We ran r2SCAN+rVV10 on ordered Bi₂Te₀.₅Se₂.₅ in P3̄m1 and found that its ΔHf is -0.4 eV/atom. When K₂O₂ (potassium peroxide) in Cmce is calculated with r²SCAN, the ΔHf is -1.2 eV/atom. Experimentally, it has a formation enthalpy of -494.1 kJ/mol (298.15 K). We ran r2SCAN+D4 on B₂₆LiN₂₆ in P3̄ and found that its ΔHf is -1.4 eV/atom. When Au₄NiPd₄Ta in Amm2 is calculated with r²SCAN, the ΔHf is -0.2 eV/atom. When N₄₃Zr₃₂ in C2/m is calculated with r²SCAN, the ΔHf is -1.8 eV/atom. When C₂SiTh in P2₁/c (NSP calculation) is calculated with r²SCAN, the ΔHf is -0.1 eV/atom. We ran r²SCAN on AlCa₂CuO₄ in P4/mmm and found that its ΔHf is -2.7 eV/atom. When C₄Hf₃Ta in Pm3̄m is calculated with r²SCAN, the ΔHf is -1.0 eV/atom. We ran PBEsol on CuIn₂NaS₄ in I4̄2m and found that its ΔHf is -0.7 eV/atom. When Bi₂K in C2/m is calculated with r2SCAN+rVV10, the ΔHf is -0.3 eV/atom. We ran r²SCAN on AcGa₃Pt in I4mm and found that its ΔHf is -0.9 eV/atom. We ran HSE06+D3 on BeMgTe₂ in I4̄2d and found that its ΔHf is -0.7 eV/atom.